| crystal | space group | case | theory | remark | result |
|---|---|---|---|---|---|
| In2NiAg3Au2 | #38 | - | DFT-LDA | doubtful: it includes the strain energy of another functional's geometry | E_form -0.02 eV/atom |
| FeCr3S4 | #121 | - | MACE-MPA-0 (machine-learned potential) | - | C44 11.50 GPa; Poisson's ratio (Hill) 0.424; longitudinal acoustic velocity (polycrystalline average) 4.158 km/s; transverse sound velocity vt of the polycrystalline aggregate 1.512 km/s; θD from the mean sound velocity 193.3 K |
| C28H15N5 | #2 | at 1 GPa | rVV10 | - | d_max from N to its first coordination shell 1.170 Å; volume change -6.140 % |
| ordered In0.25Al0.75P0.75Sb0.25 | #25 | -1% uniaxial deformation along [001] | rSCAN | - | V/N 23.6 Å³/atom |
| tetragonal WBaO4 | - | biaxially strained by +2% in the (100) plane | HSE06 hybrid DFT | - | computed direct band gap 6.354 eV; energy difference ΔE with respect to the unstrained lattice 2.963 meV/atom; average in-plane normal stress (+ tensile, − compressive) 1.507 GPa |
| AgBaCoH6 | F-43m | - | r2SCAN-L | doubtful | hole eff. mass (directional harmonic avg.) 4.894 m0 |
| BiTiCa2Se6 | #148 | - | PET-OMat-S (machine-learned potential) | - | lowest zone-centre optic mode frequency (negative when imaginary) -40.73 cm-1 |
| Ir4HgTl3 | P4/mmm | - | DFT (PBEsol) | - | computed energy band gap 0.00 eV |
| ordered MoTe1.25S0.75 | #8 | - | rVV10 | - | V/N 23.6 Å³/atom |
| CaTiH5 | Imma | - | HISS | - | total magnetic moment per atom 0.14 μ_B/atom |
| Ni2Mn | #12 | - | PET-OMat-S (machine-learned potential) | - | bulk modulus B 314 GPa |
| Ga6InSb5As2 | #160 | biaxially strained by +3% in the (0001) plane | r2SCAN meta-GGA | - | computed energy band gap 0.00 eV |